Calculated properties

Formula & Space group & Theory & Remark & Enthalpy of mixing ΔH_mix from the P4/mmm end members V3Re and V3Ti [meV per atom] \\
\hline
intermetallic V9TiRe2 & Cmmm, No. 65 & LDA & doubtful: it includes the strain energy of another functional's geometry & -5.255 \\